Simulation summary

compound	symmetry	system	functional	remark	result	measured
AgCa₂Si	Fm3̄m	-	HSE06	-	lowest Γ-point phonon frequency excluding acoustic modes (imaginary reported as negative) 77.40 cm^-1	-
BaCuP	P-6m2	-	AM05	-	lowest Γ-point phonon frequency excluding acoustic modes (imaginary reported as negative) 116.1 cm^-1	-
GaAsO₃	R3m	-	MACE-MPA-0 (machine-learned potential)	-	lowest Γ-point phonon frequency excluding acoustic modes (imaginary reported as negative) 180.1 cm^-1	-
HgSbO₂I	P2₁/m	-	HSE06	doubtful: it relaxed to a cell whose proportions differ from the given one's by over 8%	lowest Γ-point phonon frequency excluding acoustic modes (imaginary reported as negative) 20.68 cm^-1	-
Zn₂SiO₄	P3̄m1	-	SOGGA	-	lowest Γ-point phonon frequency excluding acoustic modes (imaginary reported as negative) 36.88 cm^-1; mean clamped-ion dielectric constant 3.741; directionally averaged long-wavelength refractive index 1.934; birefringence Δn (ne − no) 0.043	Zn2SiO4 (rhombohedral, R-3): size of the birefringence = 0.02; Zn2SiO4 (willemite): refractive index = 1.691 (natural mineral)
scheelite-type MoCaO₄	I4₁/a	biaxially strained by -0.5% in the (110) plane	HSE06	-	lowest Γ-point phonon frequency excluding acoustic modes (imaginary reported as negative) 115.3 cm^-1	-
PbLi₂GeS₄	I4̄2m	+1.2% uniaxial deformation along [001]	PBEsol	-	lowest Γ-point phonon frequency excluding acoustic modes (imaginary reported as negative) 38.53 cm^-1; mean clamped-ion dielectric constant 7.856; directionally averaged long-wavelength refractive index 2.803; birefringence Δn (ne − no) 0.019	-
CaO	P6₃/mmc	-	optB88-vdW	doubtful: the result may have an error that comes from the set-up or the analysis	lowest Γ-point phonon frequency excluding acoustic modes (imaginary reported as negative) 132.0 cm^-1	-
Al₃In₂N₅	R3m	biaxially strained by +2% in the (0001) plane	r2SCAN	-	lowest Γ-point phonon frequency excluding acoustic modes (imaginary reported as negative) 65.21 cm^-1; mean clamped-ion dielectric constant 5.468; directionally averaged long-wavelength refractive index 2.338	-
PdBaGe₃	I4mm	-3% uniaxial deformation along [110]	HSE06	-	lowest Γ-point phonon frequency excluding acoustic modes (imaginary reported as negative) 97.35 cm^-1	-
Sn5STe4	C2/m	-	r2SCAN	-	lowest Γ-point phonon frequency excluding acoustic modes (imaginary reported as negative) -72.58 cm^-1	-
AuCs₂Br	P4/mmm	using the Cs₂AuCl cell parameters	PBEsol	-	lowest Γ-point phonon frequency excluding acoustic modes (imaginary reported as negative) 49.34 cm^-1	-
ZnAlBO4	I-4	-1.6% biaxial strain in the (001) plane	r2SCAN	-	lowest Γ-point phonon frequency excluding acoustic modes (imaginary reported as negative) 189.3 cm^-1; mean clamped-ion dielectric constant 2.962; directionally averaged long-wavelength refractive index 1.721; birefringence Δn (ne − no) 0.002	-
Pb₄Ge₃Sn	P3m1	-	LDA	-	lowest Γ-point phonon frequency excluding acoustic modes (imaginary reported as negative) 18.67 cm^-1	-
AgIn2PS2	I-4m2	-	MACE-MPA-0 (machine-learned potential)	-	lowest Γ-point phonon frequency excluding acoustic modes (imaginary reported as negative) 44.35 cm^-1	-
Sn7C	P-43m	+3% shear strain between [001] and [110]	PET-MAD-S 1.6 (machine-learned potential)	-	lowest Γ-point phonon frequency excluding acoustic modes (imaginary reported as negative) 49.98 cm^-1	-
Lu10PN	P2/m	-	PBEsol	-	lowest Γ-point phonon frequency excluding acoustic modes (imaginary reported as negative) 29.00 cm^-1	-
ZnSiS3	R-3	-	SevenNet-l3i5 (machine-learned potential)	-	lowest Γ-point phonon frequency excluding acoustic modes (imaginary reported as negative) 73.81 cm^-1	-
TlKGe₂Br₆	R3	-	r2SCAN	-	lowest Γ-point phonon frequency excluding acoustic modes (imaginary reported as negative) 30.62 cm^-1	-
HgMg₃S₄	P4̄3m	biaxially strained by +2% in the (110) plane	PBEsol	-	lowest Γ-point phonon frequency excluding acoustic modes (imaginary reported as negative) 55.22 cm^-1; mean clamped-ion dielectric constant 5.158; directionally averaged long-wavelength refractive index 2.271	-
Zn₄Cu₃Au	P4/mmm	shear strain of +4.5% between the [100] and [001] directions	PET-OMat-S (machine-learned potential)	-	lowest Γ-point phonon frequency excluding acoustic modes (imaginary reported as negative) 70.82 cm^-1	-
NiSc₂P	Amm2	-	HSE06	-	lowest Γ-point phonon frequency excluding acoustic modes (imaginary reported as negative) 167.2 cm^-1	-
Ir₂BaSb₂	I4/mmm	-	r2SCAN	-	lowest Γ-point phonon frequency excluding acoustic modes (imaginary reported as negative) 70.29 cm^-1	-
WSe₃	Im3̄	biaxially strained by -3% in the (001) plane	PBEsol	-	lowest Γ-point phonon frequency excluding acoustic modes (imaginary reported as negative) 89.54 cm^-1	-